First-principles data

Formula; Space group; Method; Result
Al2CuAsSe2; I-4m2; r2SCAN; "Δa/a0 in percent at a ΔV/V0 of 1% 0.32; relative change in cell parameter c (%) for a relative volume change of 1% 0.36"
MgNb2O6 (magnesium metaniobate); Pbcn; r2SCAN; "Δa/a0 in percent at a ΔV/V0 of 1% 0.29; percentage b-axis strain at 1% volumetric strain 0.43; relative change in cell parameter c (%) for a relative volume change of 1% 0.28"
VOF3 (vanadium trifluoride oxide); P21/c; r2SCAN+rVV10; "Δa/a0 in percent at a ΔV/V0 of 1% 0.28; percentage b-axis strain at 1% volumetric strain 0.13; relative change in cell parameter c (%) for a relative volume change of 1% 0.61"
CeScSi-type TiGdGe; -; r2SCAN; "Δa/a0 in percent at a ΔV/V0 of 1% 0.35; relative change in cell parameter c (%) for a relative volume change of 1% 0.30"